Computed values

With PBE, we obtain for the point defect Si_In in InGaN2 [R-3m] (substitution level 1/7) (remark: doubtful) an energy of substitution of -1.61 eV.
With PBEsol, we obtain for a (001) film of MoFe2B4 (about 12 Å thick, with V for the outermost Fe) a mean density of states in a window of roughly ±0.2 eV centred on EF of 0.669 states/eV per atom, a spin polarization ratio near the Fermi energy of -19.89 % and a maximum local spin moment of 0.839 μB.
Calculations on the (11-20) surface of Ga2SrH2 [P-3m1] (4.4 Å thin film) with SevenNet-0 (machine-learned potential) yield an E_surf of 0.57 J/m2.
With LDA, we obtain for the (010) surface of GeSi2N4 [P2_1/m] (5.9 Å thin film) an ionization potential of 6.44 eV.
Calculations on the point defect Sn_Ge (site 2 of 2) in GeSi4 [Cm] (substitution level 1/6) with PBEsol yield an energy of substitution of 0.53 eV.
Calculations on the point defect Pb_Ag in AgBS2 [I-42d] (12.5% Pb doping) with r2SCAN yield a calculated largest Eg near the Fermi energy of 1.578 eV and a calculated ε(lowest unoccupied) − ε(highest occupied) of 0.000 eV.
With PBEsol, we obtain for the point defect Cd_In in copper indium selenide [R3m] (substitution level 1/7) a cell length a of 4.054 angstrom, a lattice constant c of 20.12 angstrom, an average distance from the impurity site to the 4 nearest atoms of 2.640 angstrom and a change in cell volume per atom of -0.382 %.
Calculations on Zn5S4Te [I-4m2] with HSEsol yield a calculated band gap of 2.01 eV.